DFT results

Crystal & Space group & Theory & Net magnetic moment [μB/atom] \\
\hline
tantalum nickel silicide (Ta5Ni4Si4) & #87 & DFT-PBE & 0.00 \\